crystal  symmetry  system  method  mean outward shift of the defect site's first shell of neighbours [Å]  largest shift of a host atom [Å]
triclinic Ba₃Sr₃Ca₈  P-1  neutral v_{Sr} defect (next to 4 Ba, 6 Ca and 2 Sr), 28-atom supercell  DFT (r2SCAN)  -0.043  0.492